{"formula": "amorphous InGaZnO4 of low density (5.53 g/cm³)", "case": "Ga atom (bonded to 4 O at 1.82 to 1.86 Å), defect-free, quenched sample 6", "xc": "LAK on r²SCAN geometries", "remark": "such values missed their lab check; a learned potential made the glass", "NQCC C_Q for Ga-71 [MHz]": 11.2}
{"formula": "amorphous 5:1:3 indium-gallium-zinc oxide", "case": "Ga atom (neighbours O at 1.93, 1.93, 1.99 and 2.03 Å; H at 1.66 Å; nearest metal Zn at 3.12 Å; 1.66 Å from the defect) at an O vacancy holding two H (charge 0; as two H on metals; the missing O was bonded to 3 In and 1 Ga; nearest metals Ga at 1.9 Å, In at 2.3 Å, In at 2.3 Å, In at 2.4 Å and In at 3.5 Å)", "xc": "r²SCAN", "remark": "such values missed their lab check; a learned potential made the glass", "NQCC C_Q for Ga-71 [MHz]": -16.3, "η (EFG)": 0.66}
{"formula": "amorphous In-Ga-Zn oxide (In:Ga:Zn = 3:2:1)", "case": "Ga atom (bonded to 4 O; 3.25 Å from the defect) at an O vacancy holding one H (charge -1; as H on metal; the missing O was bonded to 2 In and 1 Zn; nearest metals In at 2.0 Å, Zn at 2.3 Å, In at 2.5 Å, Ga at 2.8 Å and Ga at 3.4 Å)", "xc": "LAK on r²SCAN geometries", "remark": "such values missed their lab check; a learned potential made the glass; it may ionize in a larger cell; metals trap two of the electrons, and in HSE06 such forms are almost never as stable as charge +1", "NQCC C_Q for Ga-71 [MHz]": -10.9}
{"formula": "amorphous 2:3:1 indium-gallium-zinc oxide", "case": "Ga atom (with a share of the trapped electrons; neighbours O at 1.92, 1.92, 1.96 and 2.02 Å; nearest metal Ga at 2.65 Å; 2.22 Å from the defect) at an O vacancy holding one H (charge -1; as H on metal; the missing O was bonded to 1 In and 2 Ga; nearest metals Ga at 2.0 Å, In at 2.1 Å, Ga at 2.2 Å, Ga at 2.6 Å and Ga at 3.4 Å)", "xc": "LAK on r²SCAN geometries", "remark": "such values missed their lab check; a learned potential made the glass; it may ionize in a larger cell; metals trap two of the electrons, and in HSE06 such forms are almost never as stable as charge +1", "NQCC C_Q for Ga-71 [MHz]": 17.2, "η (EFG)": 0.18}
{"formula": "amorphous In-Ga-O with In:Ga = 3:1", "case": "Ga atom (bonded to 5 O; 3.20 Å from the defect) at interstitial H (charge +1; as a hydroxyl; nearest metals In at 2.4 Å, Ga at 2.6 Å, In at 2.7 Å, In at 2.9 Å and Ga at 3.2 Å)", "xc": "r²SCAN", "remark": "such values missed their lab check; a learned potential made the glass", "NQCC C_Q for Ga-71 [MHz]": 23.1, "η (EFG)": 0.81}
{"formula": "amorphous In-Ga oxide (In:Ga = 1:1)", "case": "Ga atom (bonded to 5 O at 1.83 to 2.08 Å), defect-free, quenched sample 3", "xc": "r²SCAN with semicore states", "remark": "such values missed their lab check; a learned potential made the glass", "NQCC C_Q for Ga-71 [MHz]": -25.7}
{"formula": "amorphous 1:2:1 indium-gallium-zinc oxide", "case": "Ga atom (bonded to 5 O; 3.89 Å from the defect) at an O vacancy holding one H (charge +1; as H on metal; the missing O was bonded to 3 Ga; nearest metals Ga at 1.9 Å, Ga at 2.3 Å, Ga at 2.3 Å, Zn at 2.5 Å and Ga at 3.4 Å)", "xc": "LAK on r²SCAN geometries", "remark": "such values missed their lab check; a learned potential made the glass; the sign means little, as η is near 1", "NQCC C_Q for Ga-71 [MHz]": -14.6}
{"formula": "amorphous In-Ga-Zn oxide (In:Ga:Zn = 2:2:1)", "case": "Ga atom (bonded to 4 O; 2.73 Å from the defect) at interstitial H (charge -1; as H on metal; nearest metals In at 1.9 Å, In at 2.0 Å, Zn at 2.5 Å, Ga at 2.7 Å and Zn at 3.1 Å)", "xc": "r²SCAN", "remark": "such values missed their lab check; a learned potential made the glass; usually not the lowest form at this charge; includes a lasting rearrangement of the glass", "NQCC C_Q for Ga-71 [MHz]": 15.8, "η (EFG)": 0.80}
{"formula": "amorphous 1:3:2 indium-gallium-zinc oxide", "case": "Ga atom (bonded to 4 O; 3.26 Å from the defect) at an O vacancy holding one H (charge +1; as H on metal; the missing O was bonded to 2 In and 1 Ga; nearest metals Ga at 1.8 Å, In at 2.1 Å, In at 2.2 Å, Ga at 3.1 Å and Ga at 3.2 Å)", "xc": "r²SCAN", "remark": "such values missed their lab check; a learned potential made the glass", "NQCC C_Q for Ga-71 [MHz]": 20.9, "η (EFG)": 0.65}
{"formula": "amorphous Ga-Zn oxide (Ga:Zn = 5:1)", "case": "Ga atom (neighbours O at 1.82, 1.89, 1.91 and 1.92 Å; nearest metal Ga at 3.11 Å; 1.91 Å from the defect) at an O vacancy (charge +2; the missing O was bonded to 4 Ga; nearest metals Ga at 1.9 Å, Ga at 2.1 Å, Ga at 2.2 Å, Ga at 2.4 Å and Ga at 3.6 Å)", "xc": "LAK on r²SCAN geometries", "remark": "such values missed their lab check; a learned potential made the glass", "NQCC C_Q for Ga-71 [MHz]": -20.9, "η (EFG)": 0.32}
{"formula": "amorphous 2:1:1 indium-gallium-zinc oxide", "case": "Ga atom (bonded to 4 O; 3.72 Å from the defect) at interstitial H (charge -1; as H on metal; nearest metals Zn at 1.7 Å, Zn at 1.7 Å, In at 2.5 Å, Ga at 3.0 Å and Zn at 3.2 Å)", "xc": "r²SCAN", "remark": "such values missed their lab check; a learned potential made the glass; usually not the lowest form at this charge", "NQCC C_Q for Ga-71 [MHz]": -13.3, "η (EFG)": 0.38}
{"formula": "non-crystalline Ga2O3", "case": "Ga atom (bonded to 4 O; to 5 O without the defect; 2.31 Å from the defect) at an O vacancy holding one H (charge +1; as H on metal; the missing O was bonded to 4 Ga; nearest metals Ga at 1.8 Å, Ga at 2.1 Å, Ga at 2.2 Å, Ga at 2.3 Å and Ga at 3.4 Å)", "xc": "HSE06 on r²SCAN geometries", "remark": "such values missed their lab check; a learned potential made the glass", "NQCC C_Q for Ga-71 [MHz]": 20.2}